ordered Ga0.5Al0.5N (space group P3m1), -1.5% isotropic strain within the (0001) plane; DFT-PBE; lattice constant a 3.125 Å; lattice constant c 5.183 Å; density 4.724 g/cm³; mean distance to the nearest neighbour 1.911 Å; shortest distance from Al to its first shell of neighbours 1.902 Å; longest distance from Al to its first shell of neighbours 1.904 Å